K2NaRhI4Br2 in C2/m was studied in MGGAC, where its calculated E_g^dir equals 2.164 eV.

beta-MoSi2 in P6222 (+2.4% biaxial strain in the (10-10) plane, other dimensions held) was studied in BEEF-vdW, where its frequency of the lowest Γ-point optical mode (negative values denote imaginary frequencies) equals 186.0 cm⁻¹.

tetragonal KAuO in I4/mmm, no. 139 was studied in MACE-MPA-0 (machine-learned potential), where its Hill-averaged shear modulus G_H equals 14.98 GPa, its Young's modulus (Voigt–Reuss–Hill average) equals 38.80 GPa, its elastic constant C11 equals 63.18 GPa, its elastic constant C12 equals 23.91 GPa, its elastic constant C13 equals 13.82 GPa and its elastic constant C33 equals 56.26 GPa.

hexagonal ordered Hf1.5Zr0.5CN in P-6m2, no. 187 was studied in SG4, where its formation energy per atom equals -1.33 eV atom⁻¹.

tetragonal Ta2Nb in I4/mmm, no. 139 was studied in r²SCAN, where its cell parameter a equals 3.303 Å, its length of lattice vector c equals 9.912 Å, its ρ equals 13.97 g cm⁻³ and its average nearest-neighbour interatomic distance equals 2.852 Å.

tetragonal HfZnAl2 in P4/mmm, no. 123 was studied in LDA, where its basal-plane ρλ equals 14.34 10⁻¹⁶ Ω m² and its c-axis resistivity–mean free path product equals 12.84 10⁻¹⁶ Ω m².

Within HISS+SOC, orthorhombic Pb3CdTe4 in Pmmm, no. 47 (+1% biaxial strain in the (001) plane) is found to have a volume per atom of 32.9 Å³ per atom.

Hg2Sn4Se5Te in P3m1 was studied in LDA, where its formation energy per atom equals -0.27 eV atom⁻¹.

Within HISS+SOC, CaGa2SiN4 in I-42m is found to have a calculated E_gap of 3.93 eV.

Within GGA-PBEsol, tetragonal Hf2Au3 in P4/nmm, no. 129 (on the lattice of Ti2Au3) (remark: without LO-TO splitting) is found to have a maximum zone-center phonon frequency (no LO-TO splitting) of 199 cm⁻¹.

cubic Ca2AgCd in Fm-3m, no. 225 was studied in HSE12s, where its calculated E_gap equals 0.00 eV.

rhombohedral Ni3C (+1% uniaxial strain along [11-20]) was studied in r²SCAN, where its frequency of the lowest Γ-point optical mode (negative values denote imaginary frequencies) equals 132.0 cm⁻¹.

Within GGA-PBEsol, tetragonal Cu3ZnGa2 in P4/mmm, no. 123 is found to have a N(E) within ~0.2 eV of E_F of 0.224 states/eV per atom, a directionally averaged bare plasma frequency of 7.859 eV, a Drude plasma frequency for light polarized in the basal plane of 8.196 eV, a c-axis unscreened plasma energy of 7.139 eV, a ρ_0λ averaged over transport directions of 9.984 10⁻¹⁶ Ω m² and a basal-plane ρλ of 9.121 10⁻¹⁶ Ω m².

Within rVV10, orthorhombic ordered SnS1.5Te0.5 in Pmn2_1, no. 31 is found to have a formation energy per atom of -0.35 eV atom⁻¹.

tetragonal In4GeS3 in I4/mmm, no. 139 was studied in PET-OMat-S (machine-learned potential), where its B_0 equals 62 GPa.

orthorhombic ordered Si0.5Ge0.5 in Amm2, no. 38 (+1.5% shear strain between [100] and [001]) was studied in GGA-PBEsol, where its frequency of the lowest Γ-point optical mode (negative values denote imaginary frequencies) equals 64.58 cm⁻¹.